{"compound": "YGaTeO6", "space_group": "P-31c", "method": "r²SCAN", "calculated density [g/cm^3]": 5.76, "signed distance to the hull of all other phases (positive above) [meV/atom]": -14, "E_coh [eV per atom]": 5.17}
{"compound": "lithium silver fluoride LiAg6F12", "space_group": "No. 2", "method": "r²SCAN", "calculated density [g/cm^3]": 5.54, "signed distance to the hull of all other phases (positive above) [meV/atom]": 47, "E_coh [eV per atom]": 3.00}
{"compound": "ScFeAl", "space_group": "Amm2", "method": "r²SCAN", "calculated density [g/cm^3]": 4.37, "signed distance to the hull of all other phases (positive above) [meV/atom]": 2, "E_coh [eV per atom]": 4.46, "Fermi-level density of states [per eV per atom]": 0.40}
{"compound": "La-Rh-Cu compound La2Rh5Cu5", "space_group": "No. 47", "method": "r²SCAN", "calculated density [g/cm^3]": 9.45, "signed distance to the hull of all other phases (positive above) [meV/atom]": 9, "E_coh [eV per atom]": 4.91, "Fermi-level density of states [per eV per atom]": 0.62}
{"compound": "Hf-Zr-In compound HfZr9In2", "space_group": "No. 123", "method": "r²SCAN", "calculated density [g/cm^3]": 7.50, "signed distance to the hull of all other phases (positive above) [meV/atom]": 30, "E_coh [eV per atom]": 5.37, "Fermi-level density of states [per eV per atom]": 0.86}
{"compound": "Mn-Fe-Al compound MnFe5Al6", "space_group": "No. 65", "method": "r²SCAN", "calculated density [g/cm^3]": 5.30, "signed distance to the hull of all other phases (positive above) [meV/atom]": -9, "E_coh [eV per atom]": 4.28, "Fermi-level density of states [per eV per atom]": 0.35}
{"compound": "CH2ON4", "space_group": "No. 92", "method": "r2SCAN+rVV10", "calculated density [g/cm^3]": 1.81, "signed distance to the hull of all other phases (positive above) [meV/atom]": 272, "E_coh [eV per atom]": 4.48}
{"compound": "Mg30FeSnO32", "space_group": "P4/mmm", "method": "r2SCAN+U", "calculated density [g/cm^3]": 3.82, "signed distance to the hull of all other phases (positive above) [meV/atom]": 65}